r²SCAN with a full core hole gives the O atom (of those within 4 Å) whose 1s level changes most at an O vacancy (charge 0) in amorphous Ga-Zn oxide (Ga:Zn = 1:5) (remark: such values missed their lab check; a learned potential made the glass; some sites include a lasting rearrangement of the glass) an O K-edge onset for O bonded to 3 Zn (σ = 0.25 Mb, 1 eV broadening, calibrated to expt. ZnO peak, avg. of 3 sites) of 531.47 eV, an O K-edge onset for O bonded to 4 Zn (σ = 0.25 Mb, 1 eV broadening, calibrated to expt. ZnO peak, avg. of 9 sites) of 531.81 eV, a spectral center of mass of the oxygen K-edge XAS within 528–548 eV, after 1 eV broadening and alignment to the measured ZnO peak, mean over 28 sites of 538.71 eV, an O K-edge absorption centroid (528–548 eV, 1 eV broadening, calibrated to the measured ZnO peak, minimum over 28 sites) of 538.42 eV, an O K-edge XANES centroid energy (max. of 28 sites, range 528–548 eV, broadening 1 eV, calibrated to the expt. ZnO peak) of 538.99 eV and a site-to-site variation (1σ) in the O K-edge XAS centroid energy across 28 sites of 0.14 eV. ωB97M-V/SMD//B3LYP-D4 with 12 explicit outer waters gives the ligand exchange reaction [Fe(H2O)6]³⁺ + C5H10NO2S⁻ → [Fe(C5H11NO2S)(OH)(H2O)4]²⁺ + H2O in water (ligand, in any protonation state: L-methioninate) (remark: this method missed its lab check; the method's mean absolute error on like measurements is 2.5 log units) a binding constant expressed as log10 K at 25 °C of 9.1 and a standard Gibbs free energy of reaction at 25 °C of -51.9 kJ/mol. rev-vdW-DF2 gives the band of the rock of CH3 bonded to Al (the 2nd highest in wavenumber of 3 such; 4 modes per cell) at the reacting site after the step O-SiMe3* + Al2Me6 → O-Al2Me5* + SiMe4 (earlier: SiMe3(NMe2) binds at O-H and loses NMe2 as HNMe2) on hydroxylated alpha-Al2O3 (0001) carrying 15.3 × 10¹⁴ bridging OH/cm² (1.4 nm² cell) (remark: such values missed their lab check in r2SCAN+rVV10; the product may have lower forms) a mean harmonic wavenumber weighted by IR intensity of 721 cm⁻¹. r2SCAN gives an O atom (bonded to 2 In and 1 Ga; 1.49 Å from the defect) at interstitial H (charge +1; as a hydroxyl; nearest metals Zn at 2.4 Å, Zn at 2.5 Å, In at 2.5 Å, Ga at 2.7 Å and In at 2.7 Å) in amorphous indium gallium zinc oxide with an atomic ratio of In:Ga:Zn = 2:1:3 (remark: not checked against measurements; a learned potential made the glass; includes a lasting rearrangement of the glass; without the cell's charged background, about 0.2 eV higher per unit of positive charge; with the core hole its sign may differ) an initial-state contribution to the O 1s binding energy shift from the average over O atoms in the defect-free film of -0.43 eV and an initial-state contribution to the O 1s binding energy shift, referenced to the same atom with no defect present of 0.10 eV. PBEsol ΔSCF on r²SCAN geometries gives the Sn_In–Zn_Ga pair in CuAu-type In0.5Ga0.5As (In and Ga in alternate (001) planes (the real alloy is mostly random), charge 0, atom: Sn with 4 As at 2.60 to 2.63 Å, part of the defect) (remark: such values missed their lab check, which had only other elements; one k-point can split like atoms by about 0.3 eV) a Sn 3d BE shift referenced to the tin-on-indium defect with charge +1 of -0.24 eV. rev-vdW-DF2 predicts that hexafluorobutadiene adsorbed on bare TiN(111), ending in Ti (coverage 1.08 per nm², intact) (remark: the same calculation in r2SCAN+rVV10 missed its lab check; at best metastable, as a reacted form is lower in r2SCAN+rVV10) has an adsorption energy (negative if bound) of -0.45 eV. PBEsol predicts that the band of the N-H stretch of hydrogen-bonded NH bonded to two Si (the lower in wavenumber of 2 such; one mode per cell) at the reacting site after the step N-H* + SiHCl3 → N-SiHCl2* + HCl on (0001) face of beta-Si3N4 carrying 6.0 NH2 sites and 6.0 NH sites per nm² (1.5 nm² cell) (remark: not checked against measurements; the product may have lower forms) has an IR intensity per cell with the field normal to the surface of 100 km/mol. harmonic transition-state theory on optB88-vdW//rev-vdW-DF2 predicts that CH3CH(CH3)NCC(a) → CH3CH(CH3)N(a) + C2(a), CoSi2(110), Co/Si termination (remark: the same calculation in rev-vdW-DF2 missed its lab check on barriers) has a decadic logarithm of the forward rate coefficient in s⁻¹ at 200 °C of 7.3, a decadic logarithm of the forward rate coefficient in s⁻¹ at 300 °C of 8.4, a decadic logarithm of the forward rate coefficient in s⁻¹ at 400 °C of 9.2 and a log10 of the site-normalized backward rate constant in s⁻¹ at unit coverages, 300 °C of 3.7. PBEsol gives Ag randomly substituted for Cu in Cu (copper) (Fm-3m, No. 225) (12.0 per 100 lattice sites) a d_min(Ag–Ag) of 2.62 angstrom, a d_min(Ag–Cu) of 2.53 angstrom and a d_min(Cu–Cu) of 2.42 angstrom. r2SCAN predicts that an O atom (bonded to 3 In and 1 Zn; 3.11 Å from the defect) at an O vacancy with one H 4.0 Å away (charge -1; as H on metal; the missing O was bonded to 2 In and 2 Zn; the metals nearest to the vacant site are In at 1.3 Å, In at 1.7 Å, In at 2.8 Å, Zn at 3.8 Å and Ga at 3.8 Å) in amorphous indium gallium zinc oxide with an atomic ratio of In:Ga:Zn = 3:1:2 (remark: such values missed their lab check; a learned potential made the glass; metals trap two of the electrons, and in HSE06 such forms are almost never as stable as charge +1; the sign means little, as η is near 1) has a ¹⁷O QCC (C_Q) of 1.73 MHz and an electric-field-gradient (EFG) asymmetry η of 0.95. PBEsol ΔSCF on r²SCAN+rVV10 geometries gives an F atom (in C4F3; bonded to C; one of 3 alike) of reacted hexafluorobutadiene (split into 3 × F (on W) and C4F3 (on W)) on W(110) (clean surface) (coverage 0.88 per nm²) (remark: not checked against measurements; other products may be lower) a ΔEB(F 1s) + Φ(adsorbate-free surface), relative to the average over 6 F bonded to C in gaseous C4F6 of -3.85 eV. rev-vdW-DF2//r²SCAN+rVV10 gives the removal of one surface atom as NH3(g) on bare ZrN(100) following hydrogen adsorption, 14.3 × 10¹⁴ cm⁻² H added (0.84 nm² cell) (remark: not checked against measurements; a rebuilt layer, which a real surface needn't reach; an upper bound) a lowest removal energy found among the sites, with any ligands supplied by the surface of 1.56 eV. r2SCAN gives the N_O–Sr_Hf pair in monoclinic hafnia (P21/c, No. 14) (charge +3, on the O site with 3 Hf at 2.04 to 2.14 Å) a QTAIM charge of a single O atom 3.2 Å away from the defect centre of -1.32 e, a QTAIM charge of a single O atom 3.3 Å away from the defect centre of -1.36 e, a QTAIM charge of a single O atom 3.6 Å away from the defect centre of -1.32 e, a QTAIM charge of a single Hf atom 3.6 Å away from the defect centre of 2.59 e, a QTAIM charge of a single Hf atom 3.7 Å away from the defect centre of 2.64 e and a q_Bader(O) averaged over 2 atoms 4.2 Å from the defect center of -1.27 e. r²SCAN+rVV10 gives polar orthorhombic (Pca21) Hf0.5Zr0.5O2 with Sn on 6.25% of the cation sites (clamped to the polar phase's (001) plane at +2% biaxial strain, in its own lowest orientation, one quasi-random Hf15Zr15Sn2O64 cell) (remark: not checked against measurements) a shortest pseudocubic lattice parameter of 4.985 angstrom, an intermediate axis length of the pseudocubic unit cell of 5.137 angstrom and a length of the longest pseudocubic cell edge of 5.360 angstrom. r²SCAN-D4//rev-vdW-DF2 gives the sublimation Ga2(C12H27O4Si)2(Me)4(s) → Ga2(C12H27O4Si)2(Me)4(g) (C12H27O4Si has SMILES CC(C)(C)O[Si]([O-])(OC(C)(C)C)OC(C)(C)C) (molecular crystal, space group Pnn2, 2 formula units per primitive cell, hypothetical packing copied from the Al analogue) (remark: the same calculation in rev-vdW-DF2 missed its lab check on differences between like compounds) a sublimation energy at 0 K without ZPE of 135.3 kJ/mol, an estimated sublimation enthalpy ΔH_sub at 298 K (static ΔE_sub − 2RT) of 130.4 kJ/mol and a D4 vdW part of the vibrationless sublimation energy of 108.7 kJ/mol. DD-r²SCAN predicts that the N_O defect in cubic yttria (Ia-3, No. 206) (net spin 1 μB at charge 0 and 0 μB at charge -1) (remark: such barriers missed their lab check, and real ones can be far lower) has an electron capture barrier Eb (classical, CCD, initial charge state q = 0) of 1.33 eV and an electron capture barrier from Marcus theory (initial charge state 0) of 1.28 eV. r2SCAN gives the W_C defect in C (carbon) (Fd-3m, No. 227) (net spin 0 μB at charge -2 and 1 μB at charge -3) (remark: an unsure charge correction; one charge would lose its carrier to a band; such values missed their lab check) a structural relaxation energy of the q = -2 state from the atomic positions of the q = -3 state of 0.39 eV, a S (q = -2, from the q = -3 geometry) of 11, an accepting-mode phonon energy ħΩ for charge state -2, along the -2/-3 configuration coordinate of 35 meV, a structural relaxation energy of the q = -3 state from the atomic positions of the q = -2 state of 0.49 eV, a S (q = -3, from the q = -2 geometry) of 16 and an accepting-mode phonon energy ħΩ for charge state -3, along the -2/-3 configuration coordinate of 30 meV. PBEsol predicts that NaCl-type AlN with 12.5% Zn and 4.17% W substitution on the cation sublattice (stress-free, one quasi-random Al40Zn6W2N48 cell) (remark: the same calculation in r2SCAN+rVV10 missed its lab check) has an energy relative to the wurtzite phase of 217.5 meV per formula unit. HISS + transition-state theory with r²SCAN prefactors gives an O vacancy with one H inside, in amorphous InMgO (cation ratio In:Mg = 5:1) (mean over sites) (remark: a learned potential made the glass; not checked against measurements; in r2SCAN it would probably ionise first at some sites) a log10(rate/s⁻¹) at T = 100 °C, metal-bound H hopping to another metal by the lowest-barrier path, charge +1 of -4.6, a log10(rate/s⁻¹) at T = 250 °C, metal-bound H hopping to another metal by the lowest-barrier path, charge +1 of 0.4 and a log10(rate/s⁻¹) at T = 400 °C, metal-bound H hopping to another metal by the lowest-barrier path, charge +1 of 3.1. optB88-vdW//rev-vdW-DF2 gives the dissociation of adsorbed (CH3)2NNH2 to adsorbed N(CH3)2 and NH2 on the Mo(110) surface with CH2CHCHCH2 preadsorbed at a coverage of 1.8 nm⁻² (1.12 nm² cell) (remark: the same calculation in rev-vdW-DF2 missed its lab check on clean surfaces' barriers; the layer has a lower arrangement that the search missed; any barrier to entering the layer is left out) an ETS relative to the gas-phase reactant of -1.33 eV. HSE06 ΔSCF on r²SCAN+rVV10 geometries gives an N atom (in C2H6N; bonded to 2 C, and to Al of the surface) of reacted HfCp(NMe2)3 (split into C9H17HfN2 (on Al and N) and C2H6N (on Al)) on clean AlN(10-10) (coverage 0.59 per nm²) (remark: not checked against measurements; other products may be lower) a nitrogen 1s core-electron binding-energy shift relative to N bonded to 2 C and Hf in gaseous HfCp(NMe2)3, averaged over 3 such atoms of -0.62 eV. r²SCAN+rVV10 gives a lone W ad-atom directly on TaC(100), with no layer in between (remark: this method missed its lab check on metal adatoms) an adatom adsorption energy, E_ads = E(slab+atom) − E(slab) − E(atom) of -4.235 eV. HSE06 predicts that H interstitial in 1:2:4 (Al:Sn:Zn) amorphous Al-Sn-Zn oxide (mean over 5 sites with 2 Zn around the site) (remark: a learned potential made the glass; probably too shallow; leaves out levels buried in the valence band) has an EKS(H, occupied) − EC at charge state -1 of -2.15 eV. HSE06 predicts that the Au_Si–Ga_Si pair in diamond cubic silicon (in its lowest form at each charge) (remark: the spin is unsure) has a minimum principal component of the elastic dipole tensor for q = 0 (positive = expansive) of -1.6 eV, a second-largest principal component of the elastic dipole tensor for charge state 0 (positive if the defect expands the lattice) of 7.7 eV and a maximum eigenvalue of the elastic dipole tensor Pij for q = 0 (positive = expansive) of 7.7 eV. LAK with a full core hole on r²SCAN geometries gives an O atom (neighbours Zn at 2.02 Å (which has 4 O), Zn at 2.04 Å (5 O), Zn at 2.05 Å (4 O), In at 2.20 Å (6 O), Zn at 2.28 Å (5 O)) in a-In-Zn-O (cation ratio In:Zn = 1:5) (defect-free, quenched sample 5, 1 eV broadening, energy scale calibrated to ZnO's measured peak) (remark: such values missed their lab check; a learned potential made the glass) an O K-edge absorption onset at a cross section of 0.25 Mb of 532.22 eV, an E_centroid (O K-edge XAS, 528–548 eV) of 538.46 eV, an energy of the 1st of 2 peaks in the oxygen K-edge X-ray absorption spectrum of 533.7 eV and an energy of the 2nd of 2 maxima in the oxygen K-edge X-ray absorption spectrum of 537.9 eV. r²SCAN+rVV10 on rev-vdW-DF2 geometries predicts that an ordered monolayer of the aminosilane C10H16F9NSi (O-H* + R-SiMe2(NMe2) → O-SiMe2R* + HNMe2, R = 1H,1H,2H,2H-perfluorohexyl) on OH-terminated 4H-SiC(0001), one OH per outermost Si atom (remark: not checked against measurements; on the hexagonally stacked one of this polytype's two terraces; a small difference, which magnifies errors) has a differential reaction energy per molecule from 2.04 to 2.44 molecules/nm² (negative = favorable) of 0.5 eV and a differential reaction energy per molecule from 2.44 to 3.05 molecules/nm² (negative = favorable) of -0.8 eV. r²SCAN+rVV10 on rescaled rev-vdW-DF2 geometries predicts that near-surface H diffusion into the Al-terminated NiAl(100) slab (1.5 H atoms/nm², from its most stable site up to 2.15 Å deep to that 2.15 to 4.3 Å deep) (remark: not checked against measurements) has an effective barrier for the overall process, ZPE not included of 0.50 eV. HISS gives a near-interface Si vacancy in Si4O5N2/Si(001) (1.0 Å into the Si from interface 1, at a site bonded to 1 O + 3 Si) (remark: one site in one model; a nearby site is lower; a lower state of another sort isn't counted; not converged with the cell's size; the same calculation in HSE06 missed its lab check) an effective U for charge state -1 of 0.36 eV. PBEsol predicts that anatase-phase TiO2 in which 1 B and 1 Ta replace Ti atoms in a cell of 16 formula units (lowest arrangement found, stress-free) (remark: the same calculation in r2SCAN+rVV10 missed its lab check; the rutile cell can't hold a distortion that may lower it; these methods wrongly put other TiO2 phases below rutile) has a ΔE vs. rutile of -37.7 meV per formula unit. r²SCAN on r²SCAN+rVV10 geometries gives the reaction Si-N + HCl → Si-Cl + H-N of one molecule with one Si-N bond in non-crystalline SiCN hydrogenated to 21 at.% H (cell formula Si46N32C26H28) (at the bond with the lowest transition state found) (remark: barely checked against measurements; the glass is a bond-switching model; this glass's gap and easiest reactions may be those of defects; probably about 0.2 eV too low, to judge by coupled cluster on molecules; the molecule may have easier ways to react; the attacked bond doesn't fully break) an energy barrier relative to the most stable pre-reaction complex at the bond of 0.19 eV. r2SCAN predicts that substitutional Ti on Si sites at the Σ11 (113)[1-10] symmetric tilt grain boundary of fluorite-type NiSi2 (most stable site, one solute atom per 0.72 nm²) has a shortest Ti-Si distance from the solute of 2.44 angstrom, a shortest Ti-Ni distance from the solute of 2.49 angstrom, a Bader partial charge of the Ti impurity atom of 1.43 e and a V_Vor(Ti solute) of 15.2 Å3. ωB97M-V//ωB97X-D3(BJ) gives the gas-phase dissociative electron attachment e⁻ + Co(CO)2(NO)(py) → Co(CO)(NO)(py)⁻ + CO (py: pyridine) (remark: not checked against measurements; the double hybrid and the other functionals disagree; spin-contaminated) a thermodynamic threshold energy at 0 K of 0.12 eV.